Computed values

compound, case, functional, remark, result
the reaction O2* → 2 O* on Rh(111) precovered with 6.0 O per nm², 1.01 nm² cell, optB88-vdW//rev-vdW-DF2, the same calculation in rev-vdW-DF2 missed its lab check on clean surfaces' barriers, "activation barrier from the adsorbed reactant 0.40 eV; reverse activation barrier from the separately adsorbed products 2.33 eV; energy of the transition state less that on the clean surface, both relative to the gas 0.69 eV"
monoclinic (P21/c) ZrO2 with V on 12.5% of the cation sites and N on 6.25% of the anion sites, "stress-free, one quasi-random Zr28V4O60N4 cell", DFT-LDA, -, mean static permittivity (at fixed strain) 26.2; lowest principal static permittivity (at fixed strain) 17.3; middle principal static permittivity (at fixed strain) 22.8; highest principal static permittivity (at fixed strain) 38.5
gas-phase dissociation SnCl3(NHtBu)⁺ → SnCl3⁺ + NHtBu, -, ωB97M-V//ωB97X-D3(BJ), not checked against measurements; the ion is at best metastable, dissociation energy at 0 K 2.94 eV
bare (110) face of RuAl, "surface Ru atom (bonded to H, 6 Al and 4 Ru, and to Cl of the adsorbate; 0.1 Å above the adsorbate-free surface's top heavy atom) beside reacted HCl (split into Cl (on Al and Ru) and H (on Ru)), coverage 1.00 per nm²", r2SCAN ΔSCF on r2SCAN+rVV10 geometries, "its lab check passed, but had no case like this; its calibration, in a metal, may not carry over; other products may be lower", "core-level Ru 3d5/2 binding energy (from the Fermi level, calibrated to one measured line) 278.79 eV"